Compound & System & Functional & Remark & Result \\
\hline
O at the coincidence interface of Ir(111) with β-Si3N4(0001) & most stable site, one solute atom per 1.60 nm², matched at 25:3 surface cells, rotated by 30°, Si3N4 strained by 3.2% and 3.2% & DFT-r2SCAN & an idealized interface, with no sites tried inside the Si3N4 & shortest O-Si distance from the solute 1.63 Å; shortest O-Ir distance from the solute 2.00 Å; q$_{Bader}$ of the O solute -1.34 e; Hirshfeld magnetic moment of the O solute 0.00 μB; Voronoi volume of the O solute 13.4 Å^3 \\
interstitial O at the coincidence interface of Si-terminated NiSi2(111) with Ti-terminated TiN(111) & lowest-energy site, one solute atom per 0.88 nm², 7:12 surface unit cell match, twist angle 10.9°, TiN strain -2.8% and -2.8% & DFT-r2SCAN & an idealized interface, with no sites tried inside the TiN & shortest O-Si distance from the solute 1.71 Å; shortest O-Ti distance from the solute 1.98 Å; q$_{Bader}$ of the O solute -1.56 e; Hirshfeld magnetic moment of the O solute 0.00 μB; Voronoi volume of the O solute 10.7 Å^3 \\
oxygen interstitial impurity at the (011) twin interface in MnP-type NiSi & most stable solute configuration, Γ = 1/0.66 atoms/nm² & DFT-r2SCAN & - & shortest O-Si distance from the solute 1.64 Å; shortest O-Ni distance from the solute 1.96 Å; q$_{Bader}$ of the O solute -1.43 e; Voronoi volume of the O solute 9.8 Å^3 \\
interstitial O at the coincidence interface of tetragonal MoSi2(110) with Ti-terminated TiN(111) & most stable site, one solute atom per 0.71 nm², matched at 4:9 surface cells, rotated by 0.1°, TiN strained by 0.9% and 0.6% & DFT-r2SCAN & an idealized interface, with no sites tried inside the TiN & shortest O-Si distance from the solute 1.75 Å; shortest O-Ti distance from the solute 2.04 Å; shortest O-Mo distance from the solute 2.23 Å; q$_{Bader}$ of the O solute -1.57 e; Voronoi volume of the O solute 9.4 Å^3 \\
O at the coincidence interface of Cu(111) with Si-terminated 3C-SiC(111) & most stable site, one solute atom per 0.72 nm², matched at 13:9 surface cells, rotated by 13.9°, SiC strained by -1.4% and -1.4% & DFT-r2SCAN & an idealized interface, with no sites tried inside the SiC & shortest O-Si distance from the solute 1.64 Å; shortest O-Cu distance from the solute 1.92 Å; q$_{Bader}$ of the O solute -1.44 e; Hirshfeld magnetic moment of the O solute 0.00 μB; Voronoi volume of the O solute 9.4 Å^3 \\